First-principles data

Within r2SCAN, niobium molybdenum chromium carbide (NbMoCr3C2) (space group Cm) is found to have a crystal density of 8.164 g/cm^3, a mean distance to the closest neighbouring atom of 2.126 angstrom, a unit cell dimension a of 8.533 angstrom, a cell length b of 2.921 angstrom, a lattice constant c of 6.634 angstrom and a conventional-cell β of 114.8 °. Within r2SCAN, the (100) surface of LaRu2GeP (space group I4mm) (6.2 Å film) is found to have an electron work function of 4.0 eV. Within r²SCAN+D3(BJ)-ATM, the (11-20) face of PtCu3 intermetallic (space group R-3m) (6.6 Å slab) is found to have a surface energy of 2.1 J/m^2. the Y3PSb2(100) surface (space group I4/mmm) (8.4 Å slab) was studied in r2SCAN, where its electron work function equals 3.8 eV.